gaseous Pt(CO)2(PF3), name: dicarbonyl(trifluorophosphine)platinum
functional: ωB97M-V//ωB97X-D3(BJ)
carbon 2p content of the orbital containing the added electron in the relaxed negative ion: 46 %
oxygen 2p content of the orbital containing the added electron in the relaxed negative ion: 17 %
phosphorus 3p content of the orbital containing the added electron in the relaxed negative ion: 17 %
added-electron orbital character not attributable to occupied free-atom shells (geometry-optimized anion): 16 %
√⟨r²⟩ of the excess-electron orbital at the anion's equilibrium structure: 2.4 angstrom

unsupported (010) nanosheet comprising 6 cationic layers of orthorhombic Pca21-HfO2, uncapped clean surfaces, c-axis polar
functional: one-shot HSE06 on r2SCAN+rVV10 orbitals and geometries
remark: not checked against measurements; the k-mesh can miss a band edge
electron affinity from the bulk CBM, averaged over both surfaces: 2.33 eV

bare Mo(110) surface, reaction MoO2Cl2 → MoO2Cl* + Cl* at a full inhibitor layer of hexafluoroacetylacetone (enol) (bound by Hhfac → C5HO2F6* + ½ H2; 2.6 per nm²), less one molecule per cell,, surface cell area 1.54 nm², p = 10 Pa
functional: transition-state theory on r2SCAN+rVV10
remark: not checked against measurements; with estimated vibrations
lg(A/s⁻¹) for the forward reaction of the adsorbed reactant, T = 400 °C: 13.2
log10 k_fwd (k_fwd in s⁻¹, adsorbed reactant) at 400 °C: 11.9

the gas-phase dissociative electron attachment e⁻ + SnOCl → SnCl + O⁻
functional: CCSD(T)//ωB97X-D3(BJ)
remark: not checked against measurements
thermochemical threshold at 0 K: 1.95 eV

loss of one I atom from adsorbed CH3I to the surface, forming CH3* and I*, on Si-terminated TiSi2 (C54) (111)
functional: r2SCAN+rVV10//rev-vdW-DF2
remark: not checked against measurements
energy change of the surface reaction, each species adsorbed on its own: -1.24 eV

amorphous oxide with a metal composition of In:Ga:Zn = 2:1:3, O atom (bonded to 1 In and 3 Zn; 3.46 Å from the defect) at interstitial H (charge +1; as a hydroxyl; nearest metals Zn at 2.5 Å, In at 2.7 Å, In at 2.7 Å, In at 2.7 Å and Zn at 2.9 Å)
functional: HSE06 on r2SCAN geometries
remark: such values missed their lab check; a learned potential made the glass; includes a lasting rearrangement of the glass
C_Q(¹⁷O): -2.68 MHz

β-Si3N4(0001) (initially 6.0 F/nm² + 6.0 NH/nm²) after 2.0 (N → 3 F) exchanges per nm², 1.50 nm² surface cell
functional: r2SCAN+rVV10
remark: a rebuilt layer, which a real surface needn't reach; from a provisional projection
initial-state average ICOHP of the back bonds to N left unbroken, for surface Si that gains 1 added F neighbors: -8.06 eV
mean ICOHP per intact Si–N back bond in the modified surface, surface Si carrying 1 added F: -8.35 eV

bare W(110) surface, reaction [C2H5O]* + Hf(NMe2)4 → NMe2* + [C2H5O]Hf(NMe2)3 (Hf(NMe2)4 = tetrakis(dimethylamido)hafnium) at a full inhibitor layer of ethanol (bound by EtOH → C2H5O* + ½ H2; 6.7 per nm²), surface cell area 1.48 nm², p = 10 Pa
functional: transition-state theory on optB88-vdW//r2SCAN+rVV10
remark: not checked against measurements; an inhibitor lifts off the surface, over an unknown barrier; an unconfirmed saddle; with estimated vibrations
log10 k_fwd (k_fwd in s⁻¹, adsorbed reactant) at 250 °C: -15.0

amorphous InGaZnO4 of low density (5.24 g/cm³), Zn atom (bonded to 4 O and 1 H; to 4 O without the defect; 1.77 Å from the defect) at interstitial H (charge -1; as H on metal; nearest metals Ga at 1.6 Å, Zn at 1.8 Å, Ga at 3.0 Å, Zn at 3.2 Å and Ga at 3.3 Å)
functional: HSE06 on r2SCAN geometries
remark: such values missed their lab check; a learned potential made the glass; usually not the lowest form at this charge
⁶⁷Zn quadrupole coupling constant (C_Q): 28.7 MHz

a regular O atom near the interface of amorphous Al2O3 on amorphous InGa3Zn2O8, 1.2 Å into the amorphous Al2O3 from interface 2, total charge +1, reaction: O-H → H on another O, sought towards the channel's middle
functional: r2SCAN + transition-state theory with a kT/h prefactor
remark: one path at one site in one model; not checked against measurements
decadic logarithm of the forward rate constant in 1/s, corrected for zero-point energy, at 125 °C: 3.5
decadic logarithm of the forward rate constant in 1/s, corrected for zero-point energy, at 400 °C: 7.6

gas-phase reaction Cu(hfac)2(CO) → Cu(hfac)2 + CO, hfac: hexafluoroacetylacetonato
functional: ωB97M-V//PBE0-D3(BJ)
remark: this method missed its lab check; a ligand is only loosely held
bond strength as the dissociation enthalpy at T = 298 K: 14.4 kJ mol⁻¹
ΔG (298 K, 1 bar): -19 kJ mol⁻¹
ΔG (500 K, 1 bar): -45 kJ mol⁻¹
ΔG (700 K, 1 bar): -70 kJ mol⁻¹

gas-phase dissociative ionization e⁻ + GeH2(NHMe2) → GeH(NHMe2) + H⁺ + 2 e⁻
functional: PBE0-D3(BJ)//ωB97X-D3(BJ)
remark: not checked against measurements
thermochemical threshold at 0 K: 16.55 eV

Cl/Si(100)-(2×1) at one Cl per dimer atom, reaction GeCl4 → GeCl3* + Cl* (opening one of the surface's Si-Si bonds), surface cell area 1.18 nm², p = 10 Pa
functional: transition-state theory on optB88-vdW//r2SCAN+rVV10
remark: r2SCAN+rVV10 missed its lab check on sticking probabilities; a higher saddle may lie on the way; its electronic state is in doubt; the saddle covers only part of the step
kB T² d ln k/dT for the reaction from the adsorbed state at 250 °C: 1.84 eV
log10 k_fwd (k_fwd in s⁻¹, adsorbed reactant) at 250 °C: -5.5
log10 of the backward rate constant (s⁻¹) at 250 °C: 8.6
log10 of the site-normalised forward rate (s⁻¹) at 250 °C, reverse step neglected: -14.3

β-Ga2O3 (C2/m), interstitial N, net spin 1 μB at charge +4 and 0 μB at charge +3
functional: r²SCAN
remark: the same atoms are lower as another defect; one charge would lose its carrier to a band; from an extrapolated curve; such values missed their lab check
energy released on relaxing charge state +4 from the equilibrium geometry of charge state +3 to its own: 1.45 eV
S (q = +4, from the q = +3 geometry): 36

amorphous Al2O3 with an areal OH density of 7.2 groups/nm², reaction O-H* + SiMe3(NMe2) → O-SiMe3* + HNMe2 (first ligand exchange), 1.11 nm² surface cell
functional: HSE06-D3(BJ)//r2SCAN+rVV10
remark: r2SCAN+rVV10 missed its lab check on barriers; one patch of a glass that a learned potential made; the barrier may be largely the molecule's release from another site; the saddle may be that of another motion
activation barrier from the adsorbed state: 0.77 eV
transition-state energy relative to the separated reactants: -0.37 eV
reverse activation barrier measured from the adsorbed final state: 1.39 eV
energetic span δE, max(Ej − Ei) with state j after state i, desorption included: 0.77 eV

interstitial Ti in amorphous WSi2, optimized from starting points in the largest free-volume pockets, avg. over sites
functional: r²SCAN
remark: a learned potential made the glass
Bader effective charge of Ti at its stable site, positive for electron loss: 1.29 e
Ti Bader volume at the local minimum: 9.9 Å^3
local moment on the Ti atom at its resting site: 0.0 Bohr magnetons
nearest-neighbor distance of Ti in the relaxed structure: 2.49 angstrom